Simulation summary

With BEEF-vdW on rescaled rev-vdW-DF2 geometries, we obtain for B in place of one Si atom 3.0 Å below the Co/Si-terminated CoSi(100) surface (remark: the same calculation in rev-vdW-DF2 missed its lab check on pure metals) a seg. energy (ref. like site at depth 4.4 Å, negative favors this site) of 0.00 eV.
With PBEsol on r²SCAN geometries, we obtain for Zn substituting for Ga at the I1 intrinsic stacking fault on (0001) in gallium(III) nitride (space group P6₃mc, hexagonal) (charge -1) (remark: not checked against measurements) a dopant segregation energy at the site closest to the fault plane, taken from the side of the polar fault with the lower dopant energy, negative values meaning segregation is favored of 0.073 eV and a minimum segregation energy over sites near the planar fault, for the side of the polar fault on which the defect has the lower energy, negative if bound to the fault of 0.002 eV.
Calculations on substitutional Ge on the Ru site at the [001](110) unstable stacking fault in ruthenium aluminide (space group Pm3̄m, cubic) with r2SCAN (remark: not checked against measurements; this method probably overstates the magnetism; the straight path's top, though a path that relaxes sideways is lower) yield an E_seg at the site nearest the fault plane, negative for binding of 0.308 eV and a ΔE_seg (most favorable site near the fault, negative = segregation favored) of 0.009 eV.
With HSE06 on r²SCAN geometries, we obtain for As on C's site at the coherent twin boundary on (111) in SiC (space group F-43m) (a rotation twin, charge +1) (remark: not checked against measurements) a dopant segregation energy at the site closest to the fault plane, taken from the side of the polar fault with the lower dopant energy, negative values meaning segregation is favored of 0.028 eV and a minimum segregation energy over sites near the planar fault, for the side of the polar fault on which the defect has the lower energy, negative if bound to the fault of -0.045 eV.
With r2SCAN, we obtain for substitutional Zn solute on the Cd site at the (0001) deformation fault (I2) in cadmium sulphide (space group P6₃mc, hexagonal) (charge 0) (remark: not checked against measurements) an E_seg at the site nearest the fault plane, negative for binding of -0.002 eV, a ΔE_seg (most favorable site near the fault, negative = segregation favored) of -0.005 eV and a change in fault energy per 1% of sites, estimated for a dilute random solid solution of -0.3 mJ/m².
With r2SCAN, we obtain for Bi replacing Ag at the peak of the γ-surface path for a 1/6[112̄] displacement on (111) in elemental silver (space group Fm3̄m, cubic) (remark: not checked against measurements) an E_seg at the site nearest the fault plane, negative for binding of -0.105 eV and a change in fault energy per 1% of sites, estimated for a dilute random solid solution of -3.1 mJ/m².
Calculations on Be solute atom at an Rh lattice site, coherent TB on (111), in rhodium metal (space group Fm3̄m, cubic) with PBEsol on r²SCAN geometries (remark: not checked against measurements) yield an E_seg at the site nearest the fault plane, negative for binding of -0.108 eV.
Calculations on Se on Ru's site at the coherent twin boundary on (10-11) in Ru (space group P63/mmc) with PBEsol on r²SCAN geometries (remark: not checked against measurements) yield a segregation energy E_seg at the fault-plane site with the smaller atomic volume, negative if segregation is favourable of -0.877 eV.
Calculations on W_Si in IrSi(011) (Si-terminated, top-plane site) (axes b < a < c) with BEEF-vdW on rescaled rev-vdW-DF2 geometries (remark: the same calculation in rev-vdW-DF2 missed its lab check on pure metals; reference state: a whole plane shifted sideways, so it may depend on the slab's size) yield a seg. energy (ref. like site at depth 4.5 Å, negative favors this site) of 0.69 eV.
With HSE06 on r²SCAN geometries, we obtain for Mg substituting for Zn at an intrinsic stacking fault (ISF) on (111) in zinc(II) selenide (space group F4̄3m, cubic) (charge 0) (remark: not checked against measurements) an E_seg at the site nearest the fault plane, negative for binding of -0.022 eV.
With PBEsol on rescaled r²SCAN geometries (VASP), we obtain for interstitial K at the intrinsic stacking fault on (111) in Ge (space group Fd-3m) (charge +1) (remark: not checked against measurements) a ΔE_seg, most favourable site in the fault, negative values favouring segregation of -1.152 eV.
With PBEsol on r²SCAN geometries, we obtain for N interstitial at the (111) coherent twin boundary in copper (space group Fm3̄m, cubic) (remark: not checked against measurements) a ΔE_seg, most favourable site in the fault, negative values favouring segregation of -0.120 eV.
Calculations on substitutional Ge on the In site at the (101̄0) IDB* in indium(III) nitride (space group P6₃mc, hexagonal) (charge +1) with HSE06 on r²SCAN geometries (remark: not checked against measurements) yield an E_seg at the site nearest the fault plane, negative for binding of -0.035 eV and a ΔE_seg (most favorable site near the fault, negative = segregation favored) of -0.168 eV.
Calculations on Ti_Ga at the ESF on the (111) plane in gallium(III) arsenide (space group F4̄3m, cubic) (charge +1) with r²SCAN (VASP) (remark: not checked against measurements; uncertain by about 0.005 eV from the potential step across the fault) yield a dopant segregation energy at the site closest to the fault plane, taken from the side of the polar fault with the lower dopant energy, negative values meaning segregation is favored of -0.054 eV and a minimum segregation energy over sites near the planar fault, for the side of the polar fault on which the defect has the lower energy, negative if bound to the fault of -0.071 eV.
Calculations on Mn on Mo's site at the coherent twin boundary on (112) in Mo (space group Im-3m) with r2SCAN (remark: not checked against measurements) yield an E_seg at the site nearest the fault plane, negative for binding of -0.087 eV and a ΔE_seg (most favorable site near the fault, negative = segregation favored) of -0.136 eV.
With PBEsol on rescaled r²SCAN geometries (VASP), we obtain for interstitial palladium at an intrinsic stacking fault on the (111) plane of silicon (space group Fd3̄m, cubic) (charge 0) (remark: not checked against measurements) a ΔE_seg, most favourable site in the fault, negative values favouring segregation of -0.024 eV.
With PBEsol on r²SCAN geometries, we obtain for S on Nb's site at the coherent twin boundary on (112) in Nb (space group Im-3m) (after sliding sideways from the ideal structure) (remark: not checked against measurements; a lower structure may be missing) an E_seg at the site nearest the fault plane, negative for binding of -0.221 eV and a ΔE_seg (most favorable site near the fault, negative = segregation favored) of -0.329 eV.
Calculations on As solute atom at an Al lattice site, coherent TB on (111), in aluminum (space group Fm3̄m, cubic) with RPBE on rescaled r²SCAN geometries (VASP) (remark: not checked against measurements) yield an E_seg at the site nearest the fault plane, negative for binding of -0.065 eV.
Calculations on Os on Ir's site at the intrinsic stacking fault on (111) in Ir (space group Fm-3m) with PBEsol on r²SCAN geometries (remark: not checked against measurements) yield an E_seg at the site nearest the fault plane, negative for binding of -0.076 eV.
With r2SCAN, we obtain for He occupying an interstitial site at the IDB* polarity inversion boundary parallel to (101̄0) in aluminum nitride (space group P6₃mc, hexagonal) (charge 0) (remark: not checked against measurements) a ΔE_seg, most favourable site in the fault, negative values favouring segregation of -0.305 eV.
Calculations on Ti_Rh at the (110) APB in rhodium aluminide (space group Pm3̄m, cubic) (with a shift of 1/2[1-11], after sliding sideways from the ideal structure) with r2SCAN (remark: not checked against measurements; the guest's magnetic state differs between sites) yield an E_seg at the site nearest the fault plane, negative for binding of -0.784 eV.
With r2SCAN, we obtain for Au solute atom at an Pt lattice site, coherent TB on (111), in platinum (space group Fm3̄m, cubic) (remark: not checked against measurements) an E_seg at the site nearest the fault plane, negative for binding of -0.029 eV and a ΔE_seg (most favorable site near the fault, negative = segregation favored) of -0.032 eV.